| Crystal | Space group | System | Method | Resistivity at 300 K [μΩ cm] |
|---|---|---|---|---|
| RuCoNiAl3 | P4mm | -2% biaxial strain in the (001) plane | DFT (r2SCAN) | 8.8 |